crystal; system; theory; interlayer binding energy E_b of the two sheets [J/m^2]
SbGaSe2S; two-dimensional structure, parallel-stacked bilayer, Se on top of S; PBE+D3(BJ); 0.225